compound  symmetry  system  theory  volume [Å³ per atom]
ZnCu3O4  P-43m  -  GGA-PBEsol  11.2
V2S  P4/nmm  -  rVV10  14.7
SrHfNiAs2  I-4m2  -  HSE  21.7
RuLa2Ca  R-3m  -  r²SCAN  36.1
Cs2SiS3  C2/m  -1.5% uniaxial strain along [010]  PET-OMAD-S (machine-learned potential)  32.0
Co2Y2CSi2  C2/m  under 1.5 GPa pressure  HISS  14.7
In5Au  P4/mmm  -  PET-OMat-S (machine-learned potential)  25.8
SnIn2Sc3  P4/mmm  -  r²SCAN  22.4